First-principles data

Within r2SCAN, an In atom (bonded to 6 O at 2.07 to 2.34 Å) in a-In–Ga–Zn–O with cation ratio In:Ga:Zn = 3:1:1 (undefected host, quenched structure no. 6) (remark: such values missed their lab check, which had only other elements; a learned potential made the glass) is found to have a ¹¹⁵In quadrupolar coupling constant C_Q of -233 MHz and a quadrupolar asymmetry parameter ηQ of 0.39.
The (Ca_Y–Ge_Y) defect complex in bixbyite Y2O3 (charge 0, on the Y site with 6 O at 2.25 to 2.33 Å, atom: O with 1 Ge at 1.80 Å, 2 Y at 2.48 Å and 1 Ca at 2.62 Å, 1.8 Å from the defect) was studied in r²SCAN ΔSCF (remark: such values missed their lab check), where its O 1s binding energy shift with respect to the pristine bulk equals 0.85 eV, its O 1s initial-state CLS vs. defect-free bulk equals 0.82 eV and its screening contribution to the O 1s binding-energy shift with respect to the pristine crystal equals 0.03 eV.
Within DD-PBE0 on HSE06 geometries, the (C_O–C_O) defect complex in ferroelectric orthorhombic HfO2 (charge -1, spin 1/2, on the O site with 4 Hf at a mean 2.18 Å and the O site with 4 Hf at a mean 2.18 Å, about C1 symmetry, nucleus: Hf with 6 O at 2.04 to 2.26 Å and 1 C at 2.45 Å, 3.55 Å from the atom with the most spin, mean of 2 alike) (remark: the electron may be partly the host's own) is found to have a site spin magnetisation (Voronoi-cell integration) of 0.067 electrons.
Within HSE06 on r²SCAN geometries, an O atom (bonded to 3 Ga; 3.43 Å from the defect) (the lower in coupling of 2 such) at interstitial H (charge -1; as H on metal; nearest metals Ga at 1.7 Å, Ga at 1.8 Å, Ga at 2.6 Å, Ga at 2.9 Å and Ga at 3.2 Å) in am-Ga2O3 (remark: such values missed their lab check; a learned potential made the glass; usually not the lowest form at this charge) is found to have a C_Q(¹⁷O) of 4.17 MHz.
Within binary-encounter-Bethe (BEB) theory on Hartree-Fock orbitals with an ωB97M-V threshold, gaseous BMe2Cl (name: chlorodimethylborane) (remark: this method missed its lab check) is found to have a σ_max (total electron-impact ionization) of 10.7 Å².
Within G0W0@ωB97X-D3(BJ)//ωB97X-D3(BJ), gaseous IrBr (name: iridium monobromide) (remark: not checked against measurements) is found to have an ionisation energy of occupied level 13, counted from the highest, degenerate levels grouped of 12.5 eV, an ionisation energy of occupied level 14, counted from the highest, degenerate levels grouped of 12.8 eV and an ionisation energy of occupied level 15, counted from the highest, degenerate levels grouped of 23.6 eV.
Within optB88-vdW//rev-vdW-DF2, the reaction Co(Me-amd)2(g) + 1/2 (CH3)2NNH2(g) → Co(s) + 9/2 C2H4(g) + 11/6 N2(g) + 4/3 NH3(g) (Me-amd: N,N'-dimethylacetamidinate) (remark: this method missed its lab check, putting depositions too far uphill) is found to have an electronic contribution to the reaction energy of 1.20 eV, a ΔG at 200 °C with each gas at 1 bar of -3.57 eV, a ΔG at 300 °C with each gas at 1 bar of -4.45 eV and a ΔG at 400 °C with each gas at 1 bar of -5.33 eV.
The etch reaction GaF3(s) + N2H4(g) → GaF3(N2H4)(g) of GaF3 (bulk) (R-3c) was studied in HSE06-D3(BJ)//r²SCAN+rVV10 (remark: only r2SCAN+rVV10 has a lab check's verdict), where its overall reaction energy per atom removed equals 0.84 eV.
Within RPBE//rev-vdW-DF2, the reaction 5 MoH2Cp2(g) + 3 SiCl4(g) + 11 H2(g) → Mo5Si3(s) + 5 CpH(g) + 15/2 C2H4(g) + 5 C2H2(g) + 12 HCl(g) (remark: this method missed its lab check, putting depositions too far uphill) is found to have an electronic contribution to the reaction energy of 12.95 eV, a ΔG at 200 °C with each gas at 1 bar of 3.85 eV, a ΔG at 300 °C with each gas at 1 bar of 1.80 eV and a ΔG at 400 °C with each gas at 1 bar of -0.19 eV.
Within r2SCAN, a Zn atom (bonded to 4 O; 2.62 Å from the defect) at interstitial H (charge +1; as a hydroxyl; nearest metals Ga at 2.4 Å, Ga at 2.5 Å, Ga at 2.5 Å, Zn at 2.6 Å and In at 3.1 Å) in a-In–Ga–Zn–O with cation ratio In:Ga:Zn = 1:3:2 (remark: such values missed their lab check; a learned potential made the glass; the sign means little, as η is near 1) is found to have a ⁶⁷Zn quadrupole coupling constant (C_Q) of -14.4 MHz and a quadrupolar asymmetry parameter ηQ of 0.92.
N on O's site with added F near the interface of amorphous HfO2 on amorphous In2O3 (0.6 Å into the amorphous In2O3 from interface 1) was studied in HSE06 (remark: one site in one model), where its integrated spin density in charge state +2 equals 2 μ_B and its peak single-atom spin from Hirshfeld population analysis, on N, in the +2 charge state equals 1.01 μ_B.
Within LAK on r²SCAN geometries, an O atom (of a hydroxyl; neighbours In at 2.23 Å (which has 5 O), In at 2.31 Å (5 O), In at 2.38 Å (5 O); H at 0.980 Å; 0.98 Å from the defect) at interstitial H (charge +1; as a hydroxyl; nearest metals In at 2.6 Å, In at 2.7 Å, In at 2.8 Å, In at 2.9 Å and In at 2.9 Å) in amorphous In2O3 (remark: such values missed their lab check; a learned potential made the glass) is found to have a C_Q(¹⁷O) of -6.10 MHz and a quadrupolar asymmetry parameter ηQ of 0.47.
The reaction Si-C + CH3OH → Si-OCH3 + H-C of one molecule with one Si-C bond in amorphous hydrogenated silicon carbide (a-SiC:H) containing 42 at.% hydrogen (Si40C44H60 model) (for one 1.89 Å Si–C bond giving a low product, where the attacked Si has 4 C nearest neighbours and the leaving C has 1 H and 3 Si at 84°, 113° and 116° to the bond) was studied in r²SCAN on r²SCAN+rVV10 geometries (remark: barely checked against measurements; the glass is a bond-switching model; probably about 0.2 eV too low, to judge by coupled cluster on molecules), where its transition-state energy relative to the gas-phase molecule and pristine glass equals 2.13 eV and its barrier to reaction from the molecule's energetically most favourable state beside the bond equals 1.74 eV.
The (Ge_Al–S_N) defect complex in wurtzite AlN (charge 0, atom: S with 3 Al at 2.22 to 2.25 Å and 1 Ge at 2.49 Å, part of the defect) was studied in r2SCAN, where its QTAIM atomic charge of S in the ground state equals -1.56 e.
Within HSE06, the (S_O–Zr_Si) defect complex in alpha-quartz SiO2 (lowest-energy configuration for each charge state) (remark: depends on the cell's size; not checked against measurements) is found to have a defect relaxation volume in charge state +2 at EF = E_VBM of 12.5 Å3, a relaxation volume in charge state +2 with the Fermi level at the conduction band minimum of 46.2 Å3, a strain derivative of the defect formation energy, dE_f/dε, for biaxial tension in the (001) plane, q = +2, EF at the VBM of -94 meV/%, a strain derivative of the defect formation energy for uniaxial stress along [100] (tensile strain positive), charge state +2, EF at the VBM, minimum over defect orientations of -162 meV/% and a maximum strain derivative of the defect formation energy over orientations, uniaxial tension along [100], charge state +2, Fermi level at the VBM of 37 meV/%.
Zn adatom on θ-TaN(0001) with 1 ML NH at the next N sites (non-reacted adsorption configuration) was studied in r²SCAN+rVV10 (remark: this method missed its lab check; the program warned about an electronic state; the slab's magnetism may be an artefact; an idealized termination), where its Eb = E_slab + E_atom − E_slab+atom equals 0.20 eV.